Simulation summary

| formula | symmetry | system | functional | remark | result |
|---|---|---|---|---|---|
| CH3OH* dissociation into CH3* and OH* on Cl-precovered Rh(211) (5.6 Cl/nm²) | - | slab area 1.07 × 10⁻¹⁴ cm² per cell | harmonic transition-state theory on optB88-vdW//rev-vdW-DF2 | the same calculation in rev-vdW-DF2 missed its lab check on clean surfaces' barriers | log10 k_fwd (s⁻¹) at 200 °C -7.5; log10 k_fwd (s⁻¹) at 300 °C -4.0; log10 k_fwd (s⁻¹) at 400 °C -1.6; log10 of the reverse rate constant in s⁻¹ at 300 °C, per site at unit coverages -2.4; log10(reaction probability per collision from the gas) at 300 °C, site blocking by the layer ignored -13.6 |
| gaseous Hf(MeCp)(NMe2)2 | - | name: bis(dimethylamido)(methylcyclopentadienyl)hafnium | binary-encounter-Bethe (BEB) theory on G0W0 levels//ωB97X-D3(BJ) | not checked against measurements | Maxwellian-averaged ionization rate coefficient at an electron temperature of 2 eV 3.4e-15 m³/s; Maxwellian-averaged ionization rate coefficient at an electron temperature of 3 eV 1.6e-14 m³/s; Maxwellian-averaged ionization rate coefficient at an electron temperature of 5 eV 7.3e-14 m³/s; Maxwellian-averaged ionization rate coefficient at an electron temperature of 10 eV 3.1e-13 m³/s |
| ordered Mg0.125Zn0.875Se | F-43m, No. 216 | point defect Sb_Zn, ordered compound, not a random alloy, Wyckoff site 4b, 4 × Se at d_avg = 2.47 Å | DD-RSH-CAM | - | highest stable charge state 3 e; lower end of the stable charge-state range -1 e |
| aqueous oxidation of the Si-Si bond of Si(OH)3-SiH2CH3 (a cluster model of carbon-doped silicon) by HO2⁻ | - | with 3 extra water molecules treated explicitly, 1 mol L⁻¹ etchant, oxidation via a multistep mechanism | ωB97M-V/C-PCM//B3LYP-D4 | this method missed its lab check; the change with temperature is unreliable | log10 k (Eyring, per bond, k in s⁻¹, 80 °C, 1 M etchant) 7.1 |
| Mo(PF3)6* dissociation into Mo(PF3)5* and PF3* on N-precovered Mo(110) (4.6 N/nm²) | - | slab area 1.75 × 10⁻¹⁴ cm² per cell | rev-vdW-DF2 | this method missed its lab check on clean surfaces' barriers; the layer rearranges into a higher form than its reference, and a lower one may exist; an adsorbed state may be short-lived; the search may have missed a lower arrangement of the layer; only an estimate, as no saddle converged | activation energy of the reverse reaction from the separately adsorbed products 4.18 eV |
| a-In-Zn-O (cation ratio In:Zn = 5:1) | - | In atom (bonded to 5 O and 1 H; to 6 O without the defect; 2.04 Å from the defect) at an O vacancy holding two H (charge 0; as two H on metals; the missing O was bonded to 2 In and 1 Zn; nearest metals Zn at 2.0 Å, In at 2.2 Å, In at 2.5 Å, Zn at 2.7 Å and In at 3.5 Å) | LAK on r2SCAN geometries | such values missed their lab check, which had only other elements; a learned potential made the glass; includes a lasting rearrangement of the glass | nuclear quadrupole interaction constant C_Q(¹¹⁵In) -118 MHz |
| rutile germanium(IV) oxide | P42/mnm, No. 136 | Si_Ge-V_Ge pair, charge -3, spin 1/2, about C1 symmetry, nucleus: O with 1 Si at 1.80 Å and 2 Ge at 1.90 to 1.96 Å, 2.32 Å from the atom with the most spin | r2SCAN on HSE06 geometries | in a test radical the isotropic part was over 25% off the all-electron value | a_iso(¹⁷O) -33.2 MHz; anisotropic ¹⁷O hyperfine coupling constant b (A∥ = a + 2b) -24.0 MHz |
| AlSc | Pm-3m, No. 221 | point defect In_Al | optB86b-vdW on r2SCAN geometries | not checked against measurements | defect formation energy of dissolved In, chemical potentials fixed by bulk In and bulk Al 0.21 eV |
| bixbyite diindium trioxide | Ia-3, No. 206 | point defect Co_In, charge -1, spin 3/2, on the In site with 6 O at a mean 2.19 Å, about C2 symmetry, nucleus: Co with 6 O at 2.09 to 2.24 Å, part of the defect and with the most spin | DD-PBE0 on HSE06 geometries | - | Voronoi spin population of the atom 2.765 electrons |
| the gas-phase reaction Ru(acac)2(CO)2 + C6H5OH → Ru(OC6H5)(acac)(CO)2 + Hacac | - | second reactant: a molecular model of a phenolic hydroxyl; surface modeled: an oxidised carbon mask, or a resist; Hacac: acetylacetone (enol), acac: acetylacetonate | PBE0-D3(BJ)//ωB97X-D3(BJ) | not checked against measurements; the saddle lies below the separated products | Δ‡H at 298 K (singlet PES, referenced to separated reactants) 4.4 kJ/mol |
| gas-phase protolytic ligand exchange between NbF5 and CH3C(O)OH forming Nb(CH3C(O)O)F4 and HF | - | - | ωB97M-V//ωB97X-D3(BJ) | this method missed its lab check on activation energies; the saddle lies below the separated products | Δ‡H at 298 K (singlet PES, referenced to separated reactants) -13.0 kJ/mol |
| (110)-oriented germanium in which every top surface atom carries one H atom | - | etch step (*Ge)(*GeH)2GeBr + H2O(g) → (*Ge)(*GeH)GeBr(OH) + *GeH2 (H2O breaking the Ge-Ge chain bond), simulation box with 1.36 nm² in-plane area | transition-state theory on r2SCAN+rVV10 | this method missed its lab check on barriers | log10(r/s⁻¹) for barrier crossing per vacant site from the gas at 1 Torr and 25 °C -35.8; log10(r/s⁻¹) for barrier crossing per vacant site from the gas at 1 Torr and 250 °C -19.4; log10(r/s⁻¹) for barrier crossing per vacant site from the gas at 1 Torr and 600 °C -10.5; log₁₀ of the surface reaction rate constant k (s⁻¹) from the adsorbed state at 25 °C -30.3; log₁₀ of the surface reaction rate constant k (s⁻¹) from the adsorbed state at 250 °C -12.8 |